Relaxed structures from a DFT study of CH3 adsorbed on Al-terminated Al3Ti(110) precovered with 15.0 F per nm²

They can include metastable forms and reference structures, such as a clean host or a free molecule. Learned potentials proposed many of the starting structures, and made any amorphous part.

A slab (Al66CF21H3Ti18), relaxed in rev-vdW-DF2 with the first 48 atoms held:
109
Lattice="10.842 0 0 -2.7105 12.9145 0 0 0 25" pbc="T T F"
Al 1.355 2.152 6
Al 4.066 2.152 6
Al 6.776 2.152 6
Al 9.487 2.152 6
Al -1.355 6.457 6
Al 1.355 6.457 6
Al 4.066 6.457 6
Al 6.776 6.457 6
Al -1.355 10.762 6
Al 1.355 10.762 6
Al 4.066 10.762 6
Al 6.776 10.762 6
Al 0 0 7.355
Ti 2.711 0 7.355
Al 5.421 0 7.355
Ti 8.132 0 7.355
Ti 0 4.305 7.355
Al 2.71 4.305 7.355
Ti 5.421 4.305 7.355
Al 8.132 4.305 7.355
Al 0 8.61 7.355
Ti 2.711 8.61 7.355
Al 5.421 8.61 7.355
Ti 8.131 8.61 7.355
Al 1.355 2.152 8.71
Al 4.066 2.152 8.71
Al 6.776 2.152 8.71
Al 9.487 2.152 8.71
Al -1.355 6.457 8.71
Al 1.355 6.457 8.71
Al 4.066 6.457 8.71
Al 6.776 6.457 8.71
Al -1.355 10.762 8.71
Al 1.355 10.762 8.71
Al 4.066 10.762 8.71
Al 6.776 10.762 8.71
Ti 0 0 10.066
Al 2.711 0 10.066
Ti 5.421 0 10.066
Al 8.132 0 10.066
Al 0 4.305 10.066
Ti 2.71 4.305 10.066
Al 5.421 4.305 10.066
Ti 8.132 4.305 10.066
Ti 0 8.61 10.066
Al 2.711 8.61 10.066
Ti 5.421 8.61 10.066
Al 8.131 8.61 10.066
Al 4.051 2.143 11.436
Al 6.762 2.148 11.408
Al -1.328 6.47 11.406
Al 4.061 6.466 11.38
Al 6.752 6.466 11.416
Al -1.369 10.76 11.371
Al 4.056 10.763 11.402
Al 1.374 6.445 11.526
Al 6.783 10.748 11.463
Al 1.324 10.752 11.456
Al 1.31 2.167 11.592
Al 9.456 2.204 11.597
Al 2.784 4.276 12.688
Ti 5.4 4.307 12.711
Al -0.001 8.643 12.724
Ti 2.666 8.654 12.7
Al 5.275 8.658 12.743
Al 8.067 12.825 12.726
Al 2.83 12.869 12.745
Ti 5.426 12.87 12.725
Ti 2.622 0.034 12.773
Ti 0.005 4.373 12.767
Al 7.994 4.469 12.817
Ti 8.175 8.453 12.795
F 6.555 8.705 14.016
Al -1.425 10.692 13.998
F 1.538 12.773 13.995
Al 6.746 2.11 14.094
Al 3.99 6.567 14.053
Al 4 10.732 14.199
F 9.201 4.836 14.334
Al 1.39 2.328 14.469
F 2.066 0.7 14.715
F 0.709 3.995 14.666
Al 1.581 7.349 14.717
F 8.59 7.466 14.725
Al 9.177 1.177 14.843
Al 1.508 9.96 14.781
Al 6.501 11.477 14.795
Al 4.364 3.241 14.907
Al 6.097 5.244 15.049
F 0.084 6.473 14.981
F 8.08 10.701 15.29
F -0.058 10.77 15.258
F 5.399 1.831 15.407
F -0.1 1.853 15.434
F 5.232 6.784 15.447
F 8.036 2.385 15.542
F 2.706 6.18 15.472
F 2.767 2.859 15.625
F 5.283 10.422 15.588
F 2.713 10.994 15.614
Al 9.228 6.145 15.685
F 1.286 8.609 16.041
F 7.505 5.515 16.063
F 6.6 12.761 16.122
F 5.069 4.269 16.267
C -0.992 6.107 17.524
H -0.369 5.211 17.689
H -0.354 6.975 17.75
H 9.032 6.078 18.256

A slab (Al66CF21H3Ti18), relaxed in rev-vdW-DF2 with the first 48 atoms held:
109
Lattice="10.842 0 0 -2.7105 12.9145 0 0 0 25" pbc="T T F"
Al 1.355 2.152 6
Al 4.066 2.152 6
Al 6.776 2.152 6
Al 9.487 2.152 6
Al -1.355 6.457 6
Al 1.355 6.457 6
Al 4.066 6.457 6
Al 6.776 6.457 6
Al -1.355 10.762 6
Al 1.355 10.762 6
Al 4.066 10.762 6
Al 6.776 10.762 6
Al 0 0 7.355
Ti 2.711 0 7.355
Al 5.421 0 7.355
Ti 8.132 0 7.355
Ti 0 4.305 7.355
Al 2.71 4.305 7.355
Ti 5.421 4.305 7.355
Al 8.132 4.305 7.355
Al 0 8.61 7.355
Ti 2.711 8.61 7.355
Al 5.421 8.61 7.355
Ti 8.131 8.61 7.355
Al 1.355 2.152 8.71
Al 4.066 2.152 8.71
Al 6.776 2.152 8.71
Al 9.487 2.152 8.71
Al -1.355 6.457 8.71
Al 1.355 6.457 8.71
Al 4.066 6.457 8.71
Al 6.776 6.457 8.71
Al -1.355 10.762 8.71
Al 1.355 10.762 8.71
Al 4.066 10.762 8.71
Al 6.776 10.762 8.71
Ti 0 0 10.066
Al 2.711 0 10.066
Ti 5.421 0 10.066
Al 8.132 0 10.066
Al 0 4.305 10.066
Ti 2.71 4.305 10.066
Al 5.421 4.305 10.066
Ti 8.132 4.305 10.066
Ti 0 8.61 10.066
Al 2.711 8.61 10.066
Ti 5.421 8.61 10.066
Al 8.131 8.61 10.066
Al 4.051 2.143 11.435
Al 6.762 2.148 11.408
Al -1.327 6.471 11.406
Al 4.061 6.466 11.381
Al 6.752 6.466 11.416
Al -1.369 10.76 11.371
Al 4.056 10.763 11.402
Al 1.374 6.444 11.526
Al 6.782 10.748 11.463
Al 1.324 10.753 11.456
Al 1.31 2.167 11.591
Al 9.456 2.204 11.598
Al 2.784 4.273 12.689
Ti 5.4 4.307 12.711
Al -0.001 8.643 12.724
Ti 2.666 8.654 12.7
Al 5.275 8.657 12.743
Al 8.067 12.823 12.726
Al 2.83 12.87 12.745
Ti 5.426 12.869 12.725
Ti 2.622 0.034 12.772
Ti 0.005 4.373 12.769
Al 7.994 4.47 12.818
Ti 8.175 8.452 12.795
F 6.554 8.706 14.015
Al -1.426 10.692 13.999
F 1.537 12.775 13.995
Al 6.746 2.111 14.094
Al 3.989 6.566 14.052
Al 4 10.732 14.199
F 9.2 4.839 14.334
Al 1.391 2.333 14.471
F 2.065 0.704 14.712
F 0.708 3.999 14.669
Al 1.581 7.351 14.717
F 8.588 7.468 14.725
Al 9.177 1.178 14.842
Al 1.508 9.962 14.781
Al 6.502 11.477 14.796
Al 4.364 3.242 14.908
Al 6.097 5.244 15.049
F 0.083 6.476 14.985
F 8.08 10.701 15.291
F -0.058 10.771 15.257
F 5.399 1.832 15.408
F -0.1 1.855 15.433
F 5.231 6.785 15.446
F 8.035 2.385 15.541
F 2.706 6.18 15.471
F 2.767 2.861 15.629
F 5.283 10.423 15.589
F 2.713 10.996 15.613
Al 9.227 6.147 15.687
F 1.287 8.611 16.042
F 7.504 5.516 16.062
F 6.601 12.762 16.122
F 5.068 4.27 16.267
C -0.998 6.122 17.527
H -0.322 5.264 17.686
H -0.411 7.024 17.761
H 9.03 6.042 18.26

A slab (Al66CF21H3Ti18), relaxed in rev-vdW-DF2 with the first 48 atoms held:
109
Lattice="10.842 0 0 -2.7105 12.9145 0 0 0 25" pbc="T T F"
Al 1.355 2.152 6
Al 4.066 2.152 6
Al 6.776 2.152 6
Al 9.487 2.152 6
Al -1.355 6.457 6
Al 1.355 6.457 6
Al 4.066 6.457 6
Al 6.776 6.457 6
Al -1.355 10.762 6
Al 1.355 10.762 6
Al 4.066 10.762 6
Al 6.776 10.762 6
Al 0 0 7.355
Ti 2.711 0 7.355
Al 5.421 0 7.355
Ti 8.132 0 7.355
Ti 0 4.305 7.355
Al 2.71 4.305 7.355
Ti 5.421 4.305 7.355
Al 8.132 4.305 7.355
Al 0 8.61 7.355
Ti 2.711 8.61 7.355
Al 5.421 8.61 7.355
Ti 8.131 8.61 7.355
Al 1.355 2.152 8.71
Al 4.066 2.152 8.71
Al 6.776 2.152 8.71
Al 9.487 2.152 8.71
Al -1.355 6.457 8.71
Al 1.355 6.457 8.71
Al 4.066 6.457 8.71
Al 6.776 6.457 8.71
Al -1.355 10.762 8.71
Al 1.355 10.762 8.71
Al 4.066 10.762 8.71
Al 6.776 10.762 8.71
Ti 0 0 10.066
Al 2.711 0 10.066
Ti 5.421 0 10.066
Al 8.132 0 10.066
Al 0 4.305 10.066
Ti 2.71 4.305 10.066
Al 5.421 4.305 10.066
Ti 8.132 4.305 10.066
Ti 0 8.61 10.066
Al 2.711 8.61 10.066
Ti 5.421 8.61 10.066
Al 8.131 8.61 10.066
Al 6.826 2.128 11.432
Al 4.082 2.159 11.395
Al 1.352 6.474 11.382
Al 6.766 10.746 11.388
Al 1.346 10.777 11.392
Al 1.397 2.182 11.469
Al 4.076 6.432 11.477
Al 9.46 6.476 11.469
Al -1.347 10.769 11.46
Al 4.044 10.754 11.476
Al 9.54 2.092 11.591
Al 6.779 6.474 11.576
Ti 5.49 4.223 12.633
Ti 2.7 0.036 12.75
Al 8.175 4.204 12.75
Ti 0.016 4.381 12.671
Al 5.335 8.541 12.717
Ti 2.696 8.601 12.708
Ti 8.071 8.717 12.737
Ti 5.465 12.83 12.661
Al 5.33 0.098 12.813
Al 2.796 4.451 12.799
Al 0.084 8.625 12.794
Al -2.614 12.829 12.812
F 6.707 0.125 14.04
F -1.227 8.614 14.066
Al 1.364 10.803 14.086
Al 3.989 2.262 14.157
Al 1.381 6.491 14.158
F 6.889 12.237 14.346
F 0.637 3.23 14.447
Al 6.489 5.661 14.62
F 7.166 9.367 14.594
Al 9.605 2.828 14.717
Al -1.157 5.668 14.716
Al 6.479 3.01 14.783
Al 3.827 7.279 14.819
Al 3.674 9.887 14.762
Al 1.461 1.549 14.851
Al -0.799 11.85 15.02
F 5.124 10.803 15.06
F 8.093 6.407 15.194
F 8.01 2.203 15.359
F 2.638 11.141 15.482
F 10.512 1.529 15.59
F 5.279 1.953 15.574
F 2.765 2.583 15.571
F 2.633 6.203 15.615
F 0.035 6.69 15.568
F 5.368 6.683 15.594
F 0.263 10.538 15.614
Al 6.867 10.82 15.595
F -2.187 11.019 15.701
F 9.612 4.241 15.915
F 6.637 4.38 15.999
F 3.874 8.663 16.092
F 1.779 0.284 16.22
C 6.47 10.894 17.495
H 5.977 11.849 17.743
H 5.765 10.1 17.788
H 7.362 10.809 18.13

A slab (Al66F21Ti18), relaxed in rev-vdW-DF2 with the first 48 atoms held:
105
Lattice="10.842 0 0 -2.7105 12.9145 0 0 0 25" pbc="T T F"
Al 1.355 2.152 6
Al 4.066 2.152 6
Al 6.776 2.152 6
Al 9.487 2.152 6
Al -1.355 6.457 6
Al 1.355 6.457 6
Al 4.066 6.457 6
Al 6.776 6.457 6
Al -1.355 10.762 6
Al 1.355 10.762 6
Al 4.066 10.762 6
Al 6.776 10.762 6
Al 0 0 7.355
Ti 2.711 0 7.355
Al 5.421 0 7.355
Ti 8.132 0 7.355
Ti 0 4.305 7.355
Al 2.71 4.305 7.355
Ti 5.421 4.305 7.355
Al 8.132 4.305 7.355
Al 0 8.61 7.355
Ti 2.711 8.61 7.355
Al 5.421 8.61 7.355
Ti 8.131 8.61 7.355
Al 1.355 2.152 8.71
Al 4.066 2.152 8.71
Al 6.776 2.152 8.71
Al 9.487 2.152 8.71
Al -1.355 6.457 8.71
Al 1.355 6.457 8.71
Al 4.066 6.457 8.71
Al 6.776 6.457 8.71
Al -1.355 10.762 8.71
Al 1.355 10.762 8.71
Al 4.066 10.762 8.71
Al 6.776 10.762 8.71
Ti 0 0 10.066
Al 2.711 0 10.066
Ti 5.421 0 10.066
Al 8.132 0 10.066
Al 0 4.305 10.066
Ti 2.71 4.305 10.066
Al 5.421 4.305 10.066
Ti 8.132 4.305 10.066
Ti 0 8.61 10.066
Al 2.711 8.61 10.066
Ti 5.421 8.61 10.066
Al 8.131 8.61 10.066
Al 4.067 2.133 11.421
Al 6.761 2.124 11.393
Al 4.063 6.458 11.393
Al -1.36 10.76 11.381
Al 4.051 10.759 11.407
Al 6.776 10.77 11.436
Al 1.335 2.153 11.542
Al 9.48 2.172 11.537
Al 1.358 6.428 11.543
Al -1.339 6.485 11.497
Al 6.776 6.456 11.47
Al 1.327 10.751 11.46
Al 2.807 4.202 12.693
Ti 0.064 4.301 12.737
Ti 5.408 4.296 12.704
Al 7.991 4.263 12.72
Al -0.018 8.648 12.711
Ti 2.636 8.629 12.718
Al 5.233 8.63 12.726
Al 8.095 12.849 12.731
Ti 5.443 12.877 12.732
Ti 2.659 0.061 12.772
Ti 8.147 8.588 12.782
Al 2.846 12.856 12.751
F 6.516 8.722 13.982
Al -1.4 10.78 14.017
F 1.567 12.745 14.007
Al 6.752 2.068 14.108
F 9.274 4.707 14.125
Al 3.922 6.547 14.08
Al 4.022 10.706 14.208
Al 9.126 6.588 14.43
Al 1.494 2.498 14.53
F 2.181 0.876 14.676
F 0.734 4.12 14.71
Al 1.439 7.29 14.749
Al 9.24 1.245 14.818
Al 1.531 9.927 14.807
Al 6.505 11.546 14.824
Al 6.232 5.372 14.943
F 8.706 8.213 14.936
Al 4.475 3.348 14.978
F -0.139 6.535 15.318
F -0.039 10.749 15.264
F 8.102 10.814 15.301
F -0.029 1.919 15.401
F 5.217 6.806 15.419
F 5.43 1.877 15.459
F 8.071 2.417 15.522
F 2.622 6.157 15.487
F 7.801 5.961 15.612
F 5.315 10.454 15.605
F 2.74 10.969 15.625
F 2.864 3.018 15.722
F 1.291 8.593 16.063
F 6.624 12.849 16.126
F 5.383 4.362 16.268
